Calculated properties

- diamond cubic Si [Fd-3m], substitutional C adjacent to substitutional In, charge -1, C3v symmetry, local vibrational mode: the 2nd highest of 2: r²SCAN share of the mode's kinetic energy (on the defect's C) 0.66, share of the mode's kinetic energy (on a Si 1.95 Å from the defect's C, the highest in share of 3 such) 0.06, share of the mode's kinetic energy (on a Si 1.95 Å from the defect's C, the 2nd highest in share of 3 such) 0.06, share of the mode's kinetic energy (on a Si 1.95 Å from the defect's C, the 3rd highest in share of 3 such) 0.06, angle of the motion from a ⟨111⟩ direction (for the defect's C) 1 degrees
- wurtzite GaN [P6_3mc], Ge-on-Ga substitution adjacent to a Li-on-Ga substitution, charge -1, Cs symmetry, local vibrational mode: the 2nd highest of 8, mostly of atoms other than the defect's Li: r²SCAN (remark: may lie within the host's longitudinal optical band) share of the mode's kinetic energy (on an N 2.01 Å from the defect's Li, the higher in share of 2 such) 0.26, share of the mode's kinetic energy (on an N 2.01 Å from the defect's Li, the lower in share of 2 such) 0.24, share of the mode's kinetic energy (on an N 2.02 Å from the defect's Li) 0.15, share of the mode's kinetic energy (on a nearby N) 0.02
- α-quartz SiO2 [P3221], Al on Si's site next to C on Si's site, charge 0, C1 symmetry, local vibrational mode: the 2nd highest of 2: r²SCAN share of the mode's kinetic energy (on the defect's C) 0.66, share of the mode's kinetic energy (on an O 1.31 Å from the defect's C) 0.13, share of the mode's kinetic energy (on an O 1.30 Å from the defect's C) 0.13, angle of the motion from the c axis (for the defect's C) 53 degrees